r²SCAN predicts that Bi substituting for W in W (Im-3m) (1 in 32) has a lattice constant a of 3.183 Å, a mean distance from the doped site to its 8 nearest neighbours of 2.839 Å and a change in volume per atom of 1.156 %. r²SCAN predicts that In2AlPAs2 (I-4m2) has a lattice constant a of 4.164 Å and a lattice constant c of 17.69 Å. PBEsol gives Er-site Ta in ErPt2 Laves phase (sublattice concentration 1/8) (remark: not the ground state) a lattice constant a of 7.544 Å, a mean distance from the doped site to its 16 nearest neighbours of 3.120 Å and a change in volume per atom of -1.453 %. r²SCAN gives FeCo14Ge (P4/mmm) a lattice constant a of 4.985 Å and a lattice constant c of 7.126 Å.